Task: estimate the r²SCAN shifted to the HSE06 gap result for Bi6Sr4O19 (I23, #197).
Answer: long-wavelength refractive index 2.08, optical permittivity ε_opt 4.31, real part of the complex refractive index at 589 nm 2.19, E_onset (direct absorption, α = 1/μm) 2.59 eV, calculated onset–gap separation (E_onset − E_gap) 1.06 eV and E_onset (direct absorption, α = 10/μm) 3.25 eV

Task: estimate the r²SCAN+rVV10 result for BiLa4Sb2Te (P2/m, #10).
Answer: La 5d orbital occupancy per atom 2.0, La 4f orbital occupancy per atom 0.2, E_F-referenced center of mass of the occupied La 4f partial DOS -1.90 eV, Bi 6s orbital occupancy per atom 1.6, E_F-referenced center of mass of the occupied Bi 6s partial DOS -10.72 eV and Bi 6p orbital occupancy per atom 3.7

Task: estimate the r²SCAN+rVV10 result for (H3O)4(SO4)2·9H2O (Cm, #8).
Answer: NN H–O separation 0.97 Å and NN S–O separation 1.47 Å

Q: What does r²SCAN+rVV10 give for La6As3P2O (C2/m, #12)?
A: The partial DOS of La 5d states at E_F per eV and La atom is 0.30, the partial DOS of La 4f states at E_F per eV and La atom is 0.038, the partial DOS of As 4s states at E_F per eV and As atom is 0.001, the partial DOS of As 4p states at E_F per eV and As atom is 0.063, the partial DOS of P 3p states at E_F per eV and P atom is 0.061 and the partial DOS of O 2p states at E_F per eV and O atom is 0.026.

Q: What does r²SCAN+rVV10 give for CeAg2LiCl8 (P2/m, #10)?
A: The net magnetization is 0.040 T.

Q: What does r²SCAN+rVV10 give for Ag2SO4F (C2, #5)?
A: The Drude plasma frequency is 2.02 eV, the v_F,rms is 1.72 ×10⁵ m/s, the interconnect figure of merit ρλ is 23.0 ×10⁻¹⁶ Ω m², the smallest principal plasma frequency is 0.66 eV, the largest principal plasma frequency is 2.89 eV and the electrical resistivity times electron mean free path (ρ·λ) for transport along the best axis is 11.9 ×10⁻¹⁶ Ω m².

Q: What does r²SCAN+rVV10 give for C6H4Cl4GaNSTe (P-1)?
A: The Ga 4p orbital occupancy per atom is 0.9, the occupied Ga 4p band center relative to the valence band maximum is -3.38 eV, the C 2p orbital occupancy per atom is 2.7, the occupied C 2p band center relative to the valence band maximum is -4.87 eV, the Te 5s orbital occupancy per atom is 1.8 and the occupied Te 5s band center relative to the valence band maximum is -10.19 eV.

Task: estimate the r²SCAN result for Ti4SiN2 (Cmcm, #63).
Answer: Drude plasma frequency 3.03 eV, v_F,rms 2.90 ×10⁵ m/s, interconnect figure of merit ρλ 16.5 ×10⁻¹⁶ Ω m², smallest principal plasma frequency 2.04 eV, largest principal plasma frequency 3.87 eV and electrical resistivity times electron mean free path (ρ·λ) for transport along the best axis 10.3 ×10⁻¹⁶ Ω m²

Task: estimate the HSE06 result for Tl3Zn2CrF9 (C2/m).
Answer: highest Cr on-site moment magnitude within atom-centered spheres 3.16 μ_B

Task: estimate the r²SCAN result for Sr2RhPtZn (Imm2).
Answer: principal component of the electric field gradient at the strontium site -6.25 ×10²¹ V/m², EFG asymmetry (Sr) 0.91, magnitude of e²qQ/h at the Sr site 46.1 MHz, highest pure quadrupole resonance frequency of strontium 7.14 MHz, principal component of the electric field gradient at the rhodium site -12.0 ×10²¹ V/m² and EFG asymmetry (Rh) 0.51

Q: What does r²SCAN give for AlPt3V12 (Pmmm, #47)?
A: The principal component of the electric field gradient at the aluminum site is 0.26 ×10²¹ V/m², the EFG asymmetry (Al) is 0.12, the magnitude of e²qQ/h at the Al site is 0.936 MHz and the highest pure quadrupole resonance frequency of aluminum is 0.280 MHz.

Task: estimate the r²SCAN+U result for MnZnMgF6 (P-31c, #163).
Answer: Bader partial charge averaged over Mg sites 1.79 e, Bader partial charge averaged over Zn sites 1.51 e, Bader partial charge averaged over Mn sites 1.68 e and Bader partial charge averaged over F sites -0.83 e

Task: estimate the r²SCAN result for Ga3Ag2La3 (Cmcm, #63).
Answer: mean Bader basin volume V_Bader of La 24.7 Å^3, mean Bader basin volume V_Bader of Ag 24.8 Å^3 and mean Bader basin volume V_Bader of Ga 25.1 Å^3

Q: What does r²SCAN+rVV10 give for RbCu2I3 (Cmcm)?
A: The C11 is 28.0 GPa, the C12 is 11.3 GPa, the C13 is 20.0 GPa, the C22 is 18.0 GPa, the C23 is 15.0 GPa and the C33 is 34.8 GPa.

Task: estimate the r²SCAN result for Pd4VTi (Pmmm, #47).
Answer: DOS at E_F 0.83 per eV per atom

Q: What does r²SCAN give for PtPdS2 (Pmmm, #47)?
A: The Pd 4d orbital occupancy per atom is 8.9, the occupied Pd 4d band center relative to the valence band maximum is -2.75 eV, the Pt 5d orbital occupancy per atom is 8.6, the occupied Pt 5d band center relative to the valence band maximum is -2.82 eV, the S 3p orbital occupancy per atom is 4.4 and the occupied S 3p band center relative to the valence band maximum is -4.31 eV.

Q: What does r²SCAN+rVV10 give for PbN2H6Cl2 (C2/m, #12)?
A: The effective mass of holes at 2° to the ab-plane normal is 1.1 m_e, the hole effective mass along the b axis is 2.5 m_e and the m* of holes at 2° from the a-axis is 6.0 m_e.

Q: What does r²SCAN give for Rh2MgSi2 (I4/mmm, #139)?
A: The V/N is 16 Å^3/atom.

Q: What does HSE06 give for Ag3TlNa2Br6 (C2/m, #12)?
A: The calculated band gap E_g is 3.1 eV.

Q: What does r²SCAN give for Nb5Pt4Au (P4/mmm)?
A: The DOS at E_F is 0.58 per eV per atom.

Q: What does r²SCAN give for Sn2RuTh6 (P-62m, #189)?
A: The V/N is 29 Å^3/atom.

Q: What does r²SCAN with spin–orbit coupling give for Cr2TiO4 (I41/amd)?
A: The anisotropy constant K is 1.29 MJ/m³ and the magneto-crystalline anisotropy energy E_MCA is 0.35 meV per magnetic atom.

Q: What does r²SCAN give for Zn3PdNi2Zr3 (P-62m, #189)?
A: The Drude plasma frequency is 3.66 eV, the v_F,rms is 3.57 ×10⁵ m/s, the interconnect figure of merit ρλ is 13.8 ×10⁻¹⁶ Ω m², the smallest principal plasma frequency is 3.02 eV, the largest principal plasma frequency is 4.67 eV and the electrical resistivity times electron mean free path (ρ·λ) for transport along the best axis is 8.90 ×10⁻¹⁶ Ω m².

Q: What does r²SCAN give for MgMoO4·H2O (P-1, #2)?
A: The effective mass of electrons is 5.90 m_e.